Simulation summary

When Al5P4As (space group Imm2) is calculated with SevenNet-l3i5 (machine-learned potential), the lowest zone-centre optic mode frequency (negative when imaginary) is 87.34 cm-1.